Simulation summary

- ZrCo2Ge3 (I4/mmm), biaxially strained by -3% in the (001) plane: r2SCAN ε_⊥ (normal to the (001) plane) 2.527 %
- ordered Y3Sc0.5Ga0.5N4 (P2/m), biaxially strained by +1.5% in the (001) plane: MACE-MPA-0 (machine-learned potential) E_strain 6.558 meV per atom, mean in-plane stress σ_∥ (positive = tensile) 4.923 GPa